First-principles data

[r2SCAN+rVV10] GeH2/α-cristobalite SiO2(101), single-silanol density 4.9 nm⁻², coverage 0.61 per nm², intact (remark: at best metastable, as a reacted form is lower in r2SCAN+rVV10): deformation energy of the surface = 0.31 eV, deformation energy of the adsorbate = 0.03 eV, interaction energy of the deformed adsorbate and surface = -1.33 eV, nonlocal dispersion term of the adsorption energy = -0.14 eV, zero-point energy change on adsorption = 0.11 eV, highest harmonic wavenumber of the adsorbate = 1980 cm-1
[r2SCAN+rVV10] Hf(MeCp)2Me(OMe) adsorbed on Ru(0001), with a quarter layer of O in hcp hollows (2×2), coverage 0.57 per nm², intact (remark: at best metastable, as a reacted form is lower in r2SCAN+rVV10): deformation energy of the surface = 0.36 eV, deformation energy of the adsorbate = 1.70 eV, interaction energy of the deformed adsorbate and surface = -4.05 eV, nonlocal dispersion term of the adsorption energy = -1.39 eV
[r2SCAN+rVV10] Al(OMe)3 adsorbed on bare Cu(111), coverage 1.14 per nm², intact: deformation energy of the surface = 0.11 eV, deformation energy of the adsorbate = 1.12 eV, interaction energy of the deformed adsorbate and surface = -3.02 eV, nonlocal dispersion term of the adsorption energy = -0.60 eV
[r2SCAN+rVV10] CO adsorbed on the bare (0001) facet of Ti, coverage 0.84 per nm², intact (remark: the slab's magnetism is unchecked; the slab's magnetism is probably much exaggerated): deformation energy of the surface = 0.30 eV, deformation energy of the adsorbate = 2.17 eV, interaction energy of the deformed adsorbate and surface = -6.00 eV, nonlocal dispersion term of the adsorption energy = -0.18 eV, zero-point energy change on adsorption = 0.06 eV, highest harmonic wavenumber of the adsorbate = 1064 cm-1
[r2SCAN+rVV10] AlCl3 adsorbed on fluorinated α-Al2O3(0001), with 15.3 bridging F per nm², coverage 0.73 per nm², intact: deformation energy of the surface = 0.06 eV, deformation energy of the adsorbate = 0.05 eV, interaction energy of the deformed adsorbate and surface = -0.52 eV, nonlocal dispersion term of the adsorption energy = -0.29 eV, zero-point energy change on adsorption = 0.02 eV, highest harmonic wavenumber of the adsorbate = 612 cm-1
[r2SCAN+rVV10] Pt(MeCp)Me3 adsorbed on bare θ-TaN(0001), ending in Ta, coverage 1.12 per nm², intact (remark: partly dissociated, with a bond stretched by over 18%; the surface is metastable, as it has a lower form; at best metastable, as a reacted form is lower in r2SCAN+rVV10): deformation energy of the surface = 0.15 eV, deformation energy of the adsorbate = 6.18 eV, interaction energy of the deformed adsorbate and surface = -9.67 eV, nonlocal dispersion term of the adsorption energy = -0.90 eV
[r2SCAN+rVV10] WOCl4 on clean TiN(100), coverage 0.86 per nm², intact: deformation energy of the surface = 1.07 eV, deformation energy of the adsorbate = 2.97 eV, interaction energy of the deformed adsorbate and surface = -9.13 eV, nonlocal dispersion term of the adsorption energy = -0.72 eV, zero-point energy change on adsorption = 0.02 eV, highest harmonic wavenumber of the adsorbate = 760 cm-1
[r2SCAN+rVV10] N2O adsorbed on bare rutile SnO2(110), coverage 0.78 per nm², intact: deformation energy of the surface = 0.05 eV, deformation energy of the adsorbate = 0.02 eV, interaction energy of the deformed adsorbate and surface = -0.72 eV, nonlocal dispersion term of the adsorption energy = -0.18 eV, zero-point energy change on adsorption = 0.04 eV, highest harmonic wavenumber of the adsorbate = 2383 cm-1
[r2SCAN+rVV10] pyridine adsorbed on W(110), with half a layer of O in threefold hollows (2×1), coverage 0.88 per nm², intact: deformation energy of the surface = 0.29 eV, deformation energy of the adsorbate = 0.03 eV, interaction energy of the deformed adsorbate and surface = -1.61 eV, nonlocal dispersion term of the adsorption energy = -0.43 eV
[r2SCAN+rVV10] hexafluorobutadiene adsorbed on bare anatase TiO2(101), coverage 0.86 per nm², intact (remark: at best metastable, as a reacted form is lower in r2SCAN+rVV10): deformation energy of the surface = 0.05 eV, deformation energy of the adsorbate = 0.13 eV, interaction energy of the deformed adsorbate and surface = -1.04 eV, nonlocal dispersion term of the adsorption energy = -0.40 eV
[r2SCAN+rVV10] HNMe2 adsorbed on bare Mo(110), coverage 0.89 per nm², intact: deformation energy of the surface = 0.11 eV, deformation energy of the adsorbate = 0.03 eV, interaction energy of the deformed adsorbate and surface = -1.59 eV, nonlocal dispersion term of the adsorption energy = -0.35 eV
[r2SCAN+rVV10] acetylacetone (enol) adsorbed on 4H-SiC(0001), with one OH on each top Si atom, coverage 1.02 per nm², intact (remark: an idealized termination): deformation energy of the surface = 0.09 eV, deformation energy of the adsorbate = 0.00 eV, interaction energy of the deformed adsorbate and surface = -0.71 eV, nonlocal dispersion term of the adsorption energy = -0.37 eV
[r2SCAN+rVV10] atomic H adsorbed on bare monoclinic HfO2(001), coverage 0.95 per nm² (remark: the surface is metastable, as it has a lower form): deformation energy of the surface = 1.37 eV, interaction energy of the deformed adsorbate and surface = -2.97 eV, nonlocal dispersion term of the adsorption energy = -0.06 eV, zero-point energy change on adsorption = 0.30 eV, highest harmonic wavenumber of the adsorbate = 3541 cm-1
[r2SCAN+rVV10] H2S adsorbed on the bare (111) facet of Rh, coverage 1.01 per nm², intact (remark: at best metastable, as a reacted form is lower in r2SCAN+rVV10): deformation energy of the surface = 0.16 eV, deformation energy of the adsorbate = 0.02 eV, interaction energy of the deformed adsorbate and surface = -1.38 eV, nonlocal dispersion term of the adsorption energy = -0.26 eV, zero-point energy change on adsorption = 0.09 eV, highest harmonic wavenumber of the adsorbate = 2472 cm-1
[r2SCAN+rVV10] Si0.5Ge0.5(100)-(2×1) with H-capped dimers (one H per dimer atom) and adsorbed GeH4, coverage 0.82 per nm², intact (remark: one random arrangement of the alloy): deformation energy of the surface = 0.00 eV, deformation energy of the adsorbate = 0.00 eV, interaction energy of the deformed adsorbate and surface = -0.21 eV, nonlocal dispersion term of the adsorption energy = -0.15 eV, zero-point energy change on adsorption = 0.03 eV, highest harmonic wavenumber of the adsorbate = 2168 cm-1
[r2SCAN+rVV10] C2H4 on Si(100)-(2×1) with each dimer atom capped by a single Cl, coverage 0.85 per nm², intact (remark: at best metastable, as a reacted form is lower in r2SCAN+rVV10): deformation energy of the surface = 0.00 eV, deformation energy of the adsorbate = 0.00 eV, interaction energy of the deformed adsorbate and surface = -0.17 eV, nonlocal dispersion term of the adsorption energy = -0.10 eV, zero-point energy change on adsorption = 0.02 eV, highest harmonic wavenumber of the adsorbate = 3222 cm-1
[r2SCAN+rVV10] CO adsorption on hydroxylated hexagonal La2O3(0001), OH coverage 10.0 nm⁻², coverage 0.83 per nm², intact (remark: one of several forms of this termination; the surface is metastable, as it has a lower form): deformation energy of the surface = 0.05 eV, deformation energy of the adsorbate = 0.00 eV, interaction energy of the deformed adsorbate and surface = -0.37 eV, nonlocal dispersion term of the adsorption energy = -0.14 eV, zero-point energy change on adsorption = 0.04 eV, highest harmonic wavenumber of the adsorbate = 2163 cm-1
[r2SCAN+rVV10] benzotriazole adsorbed on Ir(111), with a quarter layer of O in fcc hollows (2×2), coverage 0.98 per nm², intact: deformation energy of the surface = 0.13 eV, deformation energy of the adsorbate = 0.06 eV, interaction energy of the deformed adsorbate and surface = -2.08 eV, nonlocal dispersion term of the adsorption energy = -0.47 eV
[r2SCAN+rVV10] CoCp2 adsorbed on β-Si3N4(0001) with 6.0 OH and 6.0 NH per nm², coverage 0.67 per nm², intact (remark: the surface is metastable, as it has a lower form): deformation energy of the surface = 0.15 eV, deformation energy of the adsorbate = 0.01 eV, interaction energy of the deformed adsorbate and surface = -0.75 eV, nonlocal dispersion term of the adsorption energy = -0.32 eV
[r2SCAN+rVV10] TiCl4 adsorbed on zinc-blende ZnS(110), with one H2S for each top Zn, a third of them split into SH and H, coverage 0.82 per nm², intact: deformation energy of the surface = 0.19 eV, deformation energy of the adsorbate = 0.83 eV, interaction energy of the deformed adsorbate and surface = -1.66 eV, nonlocal dispersion term of the adsorption energy = -0.37 eV, zero-point energy change on adsorption = 0.02 eV, highest harmonic wavenumber of the adsorbate = 456 cm-1
[r2SCAN+rVV10] atomic H adsorbed on Ge(100)-(2×1), with one H on each dimer atom, coverage 0.78 per nm² (remark: at best metastable, as a reacted form is lower in r2SCAN+rVV10; a bond of the surface opens): deformation energy of the surface = 1.99 eV, interaction energy of the deformed adsorbate and surface = -3.34 eV, nonlocal dispersion term of the adsorption energy = -0.02 eV, zero-point energy change on adsorption = 0.20 eV, highest harmonic wavenumber of the adsorbate = 2046 cm-1
[r2SCAN+rVV10] NMe3 adsorbed on Co(0001), with a full layer of H in fcc hollows, coverage 1.19 per nm², intact (remark: at best metastable, as a reacted form is lower in r2SCAN+rVV10): deformation energy of the surface = 0.04 eV, deformation energy of the adsorbate = 0.00 eV, interaction energy of the deformed adsorbate and surface = -0.62 eV, nonlocal dispersion term of the adsorption energy = -0.37 eV
[r2SCAN+rVV10] O2 adsorbed on fluorinated bixbyite Y2O3(111), with 3.1 bridging F per nm², coverage 0.52 per nm², intact: deformation energy of the surface = 0.00 eV, deformation energy of the adsorbate = 0.00 eV, interaction energy of the deformed adsorbate and surface = -0.27 eV, nonlocal dispersion term of the adsorption energy = -0.12 eV, zero-point energy change on adsorption = 0.02 eV, highest harmonic wavenumber of the adsorbate = 1563 cm-1
[r2SCAN+rVV10] MeOH adsorbed on a free sheet of graphene, coverage 0.77 per nm², intact: deformation energy of the surface = 0.00 eV, deformation energy of the adsorbate = 0.00 eV, interaction energy of the deformed adsorbate and surface = -0.22 eV, nonlocal dispersion term of the adsorption energy = -0.12 eV, zero-point energy change on adsorption = 0.01 eV, highest harmonic wavenumber of the adsorbate = 3808 cm-1
[r2SCAN+rVV10] HF adsorbed on GaN(0001), with three Cl for every four top Ga atoms, coverage 0.95 per nm², intact (remark: distant slab atoms move, so it may depend on the cell's size; the slab has an unscreened polarization field): deformation energy of the surface = 0.65 eV, deformation energy of the adsorbate = 0.29 eV, interaction energy of the deformed adsorbate and surface = -1.47 eV, nonlocal dispersion term of the adsorption energy = -0.10 eV, zero-point energy change on adsorption = 0.04 eV, highest harmonic wavenumber of the adsorbate = 2120 cm-1
[r2SCAN+rVV10] O3 adsorbed on bare In0.5Ga0.5As(110), coverage 0.69 per nm², intact (remark: the alloy is an ordered stand-in; at best metastable, as a reacted form is lower in r2SCAN+rVV10): deformation energy of the surface = 0.97 eV, deformation energy of the adsorbate = 1.33 eV, interaction energy of the deformed adsorbate and surface = -4.71 eV, nonlocal dispersion term of the adsorption energy = -0.18 eV, zero-point energy change on adsorption = 0.02 eV, highest harmonic wavenumber of the adsorbate = 857 cm-1
[r2SCAN+rVV10] SiCl4 adsorbate on a clean TiSi2(001) substrate (C54 phase), coverage 0.64 per nm², intact (remark: the thin slab distorts; the surface is metastable, as it has a lower form; at best metastable, as a reacted form is lower in r2SCAN+rVV10): deformation energy of the surface = 0.05 eV, deformation energy of the adsorbate = 0.06 eV, interaction energy of the deformed adsorbate and surface = -0.84 eV, nonlocal dispersion term of the adsorption energy = -0.40 eV, zero-point energy change on adsorption = 0.01 eV, highest harmonic wavenumber of the adsorbate = 615 cm-1
[r2SCAN+rVV10] AlMe2Cl adsorbed on the bare GaAs(110) surface, coverage 0.74 per nm², intact: deformation energy of the surface = 0.32 eV, deformation energy of the adsorbate = 0.72 eV, interaction energy of the deformed adsorbate and surface = -2.64 eV, nonlocal dispersion term of the adsorption energy = -0.36 eV
[r2SCAN+rVV10] Sn(NMe2)4 adsorbed on fluorinated monoclinic ZrO2(-111), with 18.0 F per nm², coverage 0.75 per nm², intact (remark: the surface is metastable, as it has a lower form; a bond of the surface opens): deformation energy of the surface = 2.17 eV, deformation energy of the adsorbate = 0.82 eV, interaction energy of the deformed adsorbate and surface = -5.16 eV, nonlocal dispersion term of the adsorption energy = -0.48 eV
[r2SCAN+rVV10] CoCp(CO)2 adsorbed on fluorinated β-Ga2O3(010), with 2.9 terminal F and 8.7 bridging F per nm², coverage 0.73 per nm², intact (remark: the surface is metastable, as it has a lower form; a bond of the surface opens): deformation energy of the surface = 1.98 eV, deformation energy of the adsorbate = 0.49 eV, interaction energy of the deformed adsorbate and surface = -4.33 eV, nonlocal dispersion term of the adsorption energy = -0.63 eV